First-principles data

DFT (r2SCAN) predicts that ThZn2 (P6/mmm, hexagonal) has a unscreened plasma energy of free electrons of 4.70 eV, a least unscreened plasma energy over polarisations of 4.38 eV, a lowest plasmon of 13.59 eV, a plasmonic quality −ε1/ε2 at 633 nm of 0.39, a sunlight absorbed by an opaque piece of 35 % and a daylight through a 10 nm film of 18 %.